Computed values

When the ordered In$_{0.5}$Ga$_{0.5}$Te(1 0 1) surface (space group I4/mcm) (5.2 Å thick) is calculated with r²SCAN, the CBM depth below vacuum is 4.20 eV.

We ran PET-OMat-S (machine-learned potential) on Ta$_{6}$Ir$_{5}$Ru$_{3}$Al$_{2}$ (space group I4mm) and found that its formation energy per atom is -0.60 eV per atom.

We ran r²SCAN on the Lu$_{4}$Hf$_{3}$O$_{12}$(0 1 0) surface (space group P$\bar{1}$) (12.1 Å thick) and found that its surface energy γ is 1.47 J m⁻².

We ran vdW-DF-cx on a Zr atom occupying an Y lattice site in YPdZn$_{4}$ (space group F$\bar{4}$3m) (1 out of 4) and found that its N(E) within ~0.4 eV of E$_{F}$ is 0.534 states/eV per atom.

We ran PBEsol on Ni substituting for Zn in MgZn2Al2 (space group I4/mmm) (1 in 10) and found that its N(E) within ~0.4 eV of E$_{F}$ is 0.354 states/eV per atom.

When a neutral Co-on-Br antisite defect in H$_{4}$CoO$_{2}$Br$_{2}$ (space group C2/m) (27 atoms per supercell) is calculated with PBEsol, the largest host-atom relaxation distance is 0.125 Å.

We ran r²SCAN on Ni$_{2}$AgCuAl$_{6}$ (space group P3m1) and found that its cell length a is 4.124 Å and its unit-cell edge length c is 10.00 Å.

When a Cl atom occupying a S lattice site in Cu$_{2}$GaAlS$_{4}$ (space group I$\bar{4}$2m) (1 out of 16) is calculated with r²SCAN, the cell length a is 5.298 Å, the unit-cell edge length c is 10.72 Å, the average nearest-neighbor distance at the 4-coordinate dopant site is 2.581 Å and the volumetric strain based on volume per atom is 2.054 %.

When Rb$_{2}$TiBrCl$_{5}$ (space group I4mm) is calculated with HSE06, the cell length a is 7.242 Å, the unit-cell edge length c is 10.28 Å, the mass density is 2.931 g cm⁻³, the average distance from each atom to its closest neighbor is 2.642 Å and the avg. distance from Rb to its 12 NNs is 3.631 Å.

We ran HSE06 on Mg$_{2}$Pd$_{3}$Sn$_{3}$ (space group P6$_{3}$/mcm) and found that its N(E) within ~0.4 eV of E$_{F}$ is 0.295 states/eV per atom.

We ran HSE06 on the SnGe$_{4}$S$_{3}$Te$_{2}$(11$\bar{2}$0) surface (space group R3m) (6.0 Å thick) and found that its CBM depth below vacuum is 4.02 eV.

We ran PBEsol on a neutral H-site vacancy in SrHOI (space group P6$_{3}$mc) (32 atoms per supercell) and found that its calculated largest gap near E$_{F}$ is 3.508 eV and its calculated energy of the lowest unoccupied state relative to the highest occupied state is 0.000 eV.

We ran HSE06 on the Ba$_{2}$Pd$_{6}$GeAs(11$\bar{2}$0) surface (space group R$\bar{3}$m) (13.3 Å thick) and found that its calculated energy gap is 0.00 eV.

We ran r²SCAN on a Mg atom occupying a Mo lattice site (6-fold site) in Mo$_{3}$B$_{2}$ (space group P4/mbm) (Mg doping level: 8.33%) and found that its cell length a is 6.010 Å, its unit-cell edge length c is 3.166 Å, its average nearest-neighbor distance at the 6-coordinate dopant site is 2.413 Å and its volumetric strain based on volume per atom is 0.254 %.

We ran HSEsol on a neutral O vacancy in Ba2CrNbO6 (space group Fm-3m) (40-atom cell) (remark: not the ground state; doubtful) and found that its calculated largest gap near E$_{F}$ is 0.759 eV.

We ran PET-OMat-S (machine-learned potential) on the Ag$_{2}$HgGeS$_{3}$Se(0 1 0) surface (space group Cm) (15.9 Å thick) and found that its surface energy γ is 0.22 J m⁻².

When Lu substituting for Te in TeO3 (space group R-3c) (12.5% Lu) is calculated with HLE17, the net spin magnetization integrated over the cell is 3 μB and the highest spin moment of any atom is 0.326 μB.

When an Ag atom occupying a Cu lattice site in Y$_{2}$CuAl$_{3}$ (space group P3m1) (1 out of 4) is calculated with r2SCAN+rVV10, the energy of substitution is -0.01 eV.

When the Ba$_{4}$GeBr$_{4}$(0 0 1) surface (space group C2/m) (10.0 Å thick) is calculated with GAM, the ionization potential (IP) is 3.04 eV.

When a N atom occupying a P lattice site (next to 2 Ga and 2 In) in InGaPAs (space group Pmm2) (1 out of 8) is calculated with HSE06, the calculated largest gap near E$_{F}$ is 0.567 eV and the calculated energy of the lowest unoccupied state relative to the highest occupied state is 0.567 eV.

When a Zr atom occupying a Sc lattice site in Sc$_{2}$RuNi (space group Fm$\bar{3}$m) (1 out of 16) is calculated with PBEsol, the energy of substitution is -0.04 eV.

When a neutral S-site vacancy (site 4 of 4) in CaB$_{2}$S$_{4}$ (space group Cc) (42 atoms per supercell) is calculated with r²SCAN, the mean outward relaxation of the nearest neighbours around the defect is -0.466 Å and the largest host-atom relaxation distance is 1.467 Å.

When Sc$_{2}$Ge$_{2}$Se$_{5}$ (space group Cm) is calculated with HISS (remark: doubtful), the effective mass of electrons is 0.62 m_e.

When the Sr$_{6}$MgAg(1 0 0) surface (space group I4/mmm) (11.4 Å thick) is calculated with PBEsol, the surface energy γ is 0.42 J m⁻².

When a 2D sheet of AcPtI is calculated with HSE06, the ionization potential (IP) is 4.96 eV.

When the MgAg$_{8}$Sn$_{2}$(0 0 1) surface (space group C2/m) (12.7 Å thick) is calculated with PBEsol, the N(E) within ~0.2 eV of E$_{F}$ is 0.345 states/eV per atom.

We ran HSE06 on the KMnSbI$_{6}$(11$\bar{2}$0) surface (space group P312) (11.3 Å thick) and found that its calculated energy gap is 2.87 eV.

We ran PBEsol on a Cd atom occupying an In lattice site (4-fold site) in Sr$_{2}$Pd$_{2}$In$_{3}$ (space group C2/m) (1 out of 12) and found that its energy of substitution is 0.29 eV.

We ran r²SCAN on the ordered Cd$_{0.75}$Hg$_{0.25}$Te(11$\bar{2}$0) surface (space group P3m1) (6.9 Å thick) and found that its calculated minimum vertical band gap is 1.940 eV. In experiments on Cd0.75Hg0.25Te (alloy, F-43m), the optical gap is 1.03 eV (film, electrodeposited, annealed at 300 C, optical absorption).

When the NbCr$_{2}$(10$\bar{1}$0) surface (space group P6$_{3}$/mmc) (8.4 Å thick) is calculated with SevenNet-0 (machine-learned potential), the surface energy γ is 2.85 J m⁻².

When a neutral Al-site vacancy in Ca$_{6}$ZnAl (space group C2/m) (32 atoms per supercell) is calculated with WC, the N(E) within ~0.4 eV of E$_{F}$ is 0.904 states/eV per atom.

When a Hf atom occupying a Ti lattice site in TiNb$_{2}$ (space group I4/mmm) (1 out of 9) is calculated with r²SCAN, the energy of substitution is 0.08 eV.